First-principles data

DD-RSH-CAM run on wurtzite cadmium(II) selenide, chlorine at an interstitial site (Cl(i)) finished: r_min(Cl–Cd), charge state q = -1 = 2.67 Å